{"formula": "Cs2Ge3Br8", "sg": "No. 12", "xc": "r²SCAN+rVV10", "mean Bader basin volume (Cs) [Å³]": 39.2, "mean Bader basin volume (Ge) [Å³]": 18.0, "mean Bader basin volume (Br) [Å³]": 39.1}